- an isolated pair of neutral C and Ti atoms, lowest electronic state found, head-on collision, by centre-of-mass energy: scalar-relativistic Hartree-Fock (remark: not checked against measurements) distance of closest approach (at 3000 eV) 0.1987 Å
- Mn + Ge system (two neutral atoms in free space), lowest state identified, atoms colliding head-on, vs. initial relative kinetic energy: scalar-relativistic ωB97M-V (remark: not checked against measurements) distance of closest approach (at 1 eV) 1.855 Å, distance of closest approach (at 3 eV) 1.728 Å, distance of closest approach (at 10 eV) 1.505 Å, distance of closest approach (at 30 eV) 1.267 Å, distance of closest approach (at 100 eV) 1.000 Å, distance of closest approach (at 300 eV) 0.768 Å
- an isolated pair of neutral O and In atoms, lowest electronic state found, head-on collision, by centre-of-mass energy: scalar-relativistic MP2 (remark: not checked against measurements) distance of closest approach (at 1000 eV) 0.4637 Å, distance of closest approach (at 3000 eV) 0.2994 Å
- N + Ar system (two neutral atoms in free space), lowest state identified, atoms colliding head-on, vs. initial relative kinetic energy: scalar-relativistic PBE0 (remark: not checked against measurements) distance of closest approach (at 1000 eV) 0.3288 Å, distance of closest approach (at 3000 eV) 0.1978 Å
- an isolated pair of neutral C and Mn atoms, lowest electronic state found, head-on collision, by centre-of-mass energy: scalar-relativistic CCSD(T) (remark: not checked against measurements) distance of closest approach (at 1000 eV) 0.3328 Å, distance of closest approach (at 3000 eV) 0.2055 Å
- an isolated pair of neutral Ru and Cd atoms, lowest electronic state found, head-on collision, by centre-of-mass energy: scalar-relativistic MP2 (remark: not checked against measurements) distance of closest approach (at 1000 eV) 0.700 Å, distance of closest approach (at 3000 eV) 0.502 Å
- an isolated pair of neutral Sn atoms, lowest electronic state found, head-on collision, by centre-of-mass energy: scalar-relativistic ωB97M-V (remark: not checked against measurements) distance of closest approach (at 1 eV) 2.080 Å, distance of closest approach (at 3 eV) 1.968 Å, distance of closest approach (at 10 eV) 1.753 Å, distance of closest approach (at 30 eV) 1.511 Å, distance of closest approach (at 100 eV) 1.234 Å, distance of closest approach (at 300 eV) 0.992 Å
- Zr + Pb system (two neutral atoms in free space), lowest state identified, atoms colliding head-on, vs. initial relative kinetic energy: scalar-relativistic CCSD(T) (remark: not checked against measurements) distance of closest approach (at 300 eV) 0.993 Å, distance of closest approach (at 1000 eV) 0.741 Å, distance of closest approach (at 3000 eV) 0.538 Å